Computed values

compound  space group  theory  remark  highest Γ-point phonon frequency [cm⁻¹]
Cu3NbTe4  I-42m  PET-OMAD-S (machine-learned potential)  without LO-TO splitting  242